- Ir(111) with one fcc-bound O atom per four top-layer Ir atoms (2×2 periodicity), Ir atom (bonded to 5 C, and to O and 3 Ir of the surface) of intact adsorbed (1,3-cyclohexadiene)(methylcyclopentadienyl)iridium, θ = 0.98 nm⁻²: RPBE ΔSCF on r2SCAN+rVV10 geometries (remark: not checked against measurements; partly dissociated, with a bond stretched by over 18%; a bond of the surface opens; less sure for a transition metal in a compound) core-level Ir 4f7/2 binding-energy shift (relative to Ir bonded to 9 C in gaseous Ir(MeCp)(chd), after adding the adsorbate-free surface's work function) 0.06 eV
- gas-phase reaction Ru(cymene) + C6H5OH → RuH(OC6H5)(cymene), second reactant: a molecular model of a phenolic hydroxyl; surface modeled: an oxidised carbon mask, or a resist; cymene: p-cymene: ωB97X-D3(BJ) (remark: the new group bends back onto the metal, which a surface may not allow) internuclear distance R(H-O) of the ruptured bond in the reaction product 2.51 Å, MBO(H···O) for the cleaved bond in the product 0.00, product Ru-H bond length (bond formed by the reaction) 1.59 Å, Ru-H Mayer BO (bond formed, product) 0.90, product Ru-O bond length (bond formed by the reaction) 2.13 Å, Ru-O Mayer BO (bond formed, product) 0.55
- 4H-SiC (P63mc) doped with thallium to 1.3×10²¹ cm⁻³ (2.78% of the carbon sites), neutral dopant in a periodic supercell, hexagonal site with 4 Si neighbors, undoped r2SCAN lattice parameters, 3m site symmetry, without SOC: HSE06 on r2SCAN geometries (remark: not checked against measurements; another form is close in energy, and other methods may prefer it) computed mean energy of the third-lowest minority-spin impurity band in the gap (above the valence band edge) 2.62 eV, computed bottom of the third-lowest minority-spin impurity band in the gap (above the valence band edge) 2.52 eV, computed top of the third-lowest minority-spin impurity band in the gap (above the valence band edge) 2.86 eV, filling of the third-lowest minority-spin impurity band in the gap 25 %, share on Tl of the third-lowest minority-spin impurity band in the gap 30 %, share on Tl's neighbors of the third-lowest minority-spin impurity band in the gap 26 %
- neutral aqueous hydrolysis of In(OH)2(H2O)–PH2 (a cluster mimicking InP) at the In–P bond, microsolvated by 4 additional waters, hydrolysis in pure water: LC-ωPBE-D3(BJ)/SMD//B3LYP-D4 (remark: this method missed its lab check; includes the metal's uptake of water; the metal may hold too few waters) ΔG_RC relative to isolated reactants (T = 25 °C) -6.8 kJ/mol
- outward hopping of O atoms at the TiSi(210) surface with Si/Ti termination, axes b < c < a, the most weakly bound atom of an adsorbed layer of 5.1 O atoms/nm² (5 per cell), with the others left on the surface, from its most stable site up to 2.15 Å deep to that on the surface: r2SCAN+rVV10 + harmonic transition-state theory on rescaled rev-vdW-DF2 geometries and vibrations (remark: not checked against measurements; the saddle leads to a state with a displaced host atom) decimal logarithm of the rate constant k in reciprocal seconds at 200 °C 7.3, decimal logarithm of the rate constant k in reciprocal seconds at 300 °C 8.3, decimal logarithm of the rate constant k in reciprocal seconds at 400 °C 9.0
- dissociation of adsorbed Al(CH3)2Cl into adsorbed Al(CH3)2 and Cl on CH3-precovered Al/Ir-terminated IrAl(110) (7.8 CH3/nm²), lateral cell area: 1.02 nm²: harmonic transition-state theory on rev-vdW-DF2 (remark: this method missed its lab check on clean surfaces' barriers; the surface itself rearranges; the layer rearranges into a higher form than its reference, and a lower one may exist; may be too fast, as any rise to the separated fragments isn't counted) log₁₀ of the forward rate constant k_f (s⁻¹) at 200 °C -15.4, log₁₀ of the forward rate constant k_f (s⁻¹) at 300 °C -10.9, log₁₀ of the forward rate constant k_f (s⁻¹) at 400 °C -7.8, log10 of the probability of reaction per impinging gas molecule at 300 °C, provided the layer does not block it -23.5
- Pd monomer at a close-packed step on Al(100): transition-state theory on RPBE with r2SCAN+rVV10's prefactor (remark: the same calculation in r2SCAN+rVV10 missed its lab check on barriers) step-edge diffusion hop rate per path along the lower side of the step at 25 °C 2600 s⁻¹, step-edge diffusion hop rate per path along the lower side of the step at 100 °C 180000 s⁻¹, step-edge diffusion hop rate per path along the lower side of the step at 250 °C 2.2e+07 s⁻¹, step-edge diffusion hop rate per path along the lower side of the step at 400 °C 3.1e+08 s⁻¹
- surface-bound CHCC on aluminum-terminated NiAl(100): rev-vdW-DF2 Bader charge on the adsorbate (net) -2.34 e, work function change upon adsorption at one adsorbate per 1.0 nm² 0.08 eV, highest harmonic vibrational frequency of the adsorbate 3038 cm⁻¹
- NH3 adsorbed on Mo(321) precovered with 1.2 PhEt per nm², 1.67 nm² cell, PhEt: ethylbenzene: rev-vdW-DF2 Bader charge on the adsorbate (net) 0.05 e, ΔΦ (after minus before adsorption) -0.25 eV, highest harmonic vibrational frequency of the adsorbate 3435 cm⁻¹
- gold in Fm-3m, B interstitial at the (111) ISF, vs. its ground-state site in the bulk crystal: r2SCAN (VASP) (remark: not checked against measurements) relative energy of the site adjacent to 6 gold atoms at a distance of 0.0 Å from the middle of the fault -0.346 eV, relative energy of the site adjacent to 5 gold atoms at a distance of 1.2 Å from the middle of the fault 0.226 eV, relative energy of the site adjacent to 6 gold atoms at a distance of 2.3 Å from the middle of the fault -0.184 eV, relative energy of the site adjacent to 6 gold atoms at a distance of 4.8 Å from the middle of the fault -0.018 eV, relative energy of the site adjacent to 4 gold atoms at a distance of 12.5 Å from the middle of the fault 0.480 eV
- germanium vacancy (V_Ge) in the vicinity of the Ge(001)-Al2O3 interface, on the Ge side, 4.7 Å from interface 1 (Al2O3 on the top (001) face of Ge), site with 4 Ge nearest neighbors: HSE (remark: one site in one model) net spin magnetic moment in charge state -4 0.00 μB, shortest Ge-Ge distance across the vacancy in charge state -4 3.05 Å
- S diffusion along the coincidence interface of Ir(111) with bcc Ta(110), 6:5 coincidence cell, rotation angle 19.5°, Ta strained by 0.8% and -1.3%: RPBE (remark: the same calculation in r2SCAN missed its lab check; an idealized interface; metastable, as the host can rebuild around the defect; the defect probably lies lower away from the interface) sulfur interstitial or interstitialcy migration barrier in the [-101] direction 0.51 eV, sulfur interstitial or interstitialcy migration barrier in the [1-21] direction 0.51 eV